(101) face of alpha-cristobalite SiO2 carrying 4.9 hydroxyls per square nanometre as single silanols, N atom (in C8H21HfN2; bonded to 2 C and Hf; one of 2 alike) of the adsorbed product of the step O-Hf(NEt2)3* → O-HfH(NEt2)2* + EtN=CHMe (earlier: Hf(NEt2)4 binds at O-H and loses NEt2 as HNEt2), surface concentration Γ = 0.61 nm⁻² by HSE06 ΔSCF on r²SCAN+rVV10 geometries (remark: not checked against measurements; the product may have lower forms) => core-level N 1s binding-energy shift (relative to N bonded to 2 C and Hf in gaseous Hf(NEt2)4) 0.16 eV
clean (110) surface of RuAl, surface Ru atom (bonded to H, 6 Al and 4 Ru, and to C of the adsorbate; level with the adsorbate-free surface's top heavy atom; one of 4 alike) beside intact adsorbed Ta(NMe2)5, surface concentration Γ = 1.00 nm⁻² by r²SCAN+rVV10 (remark: at best metastable, as a reacted form is lower) => Ru–H bond length 1.96 angstrom, min. Ru-Al bond distance 2.56 angstrom, longest Ru–Al bond length 2.63 angstrom, shortest Ru–Ru bond length 2.95 angstrom, largest bonded Ru–Ru distance 3.09 angstrom, surface–adsorbate Ru–C bond length 2.56 angstrom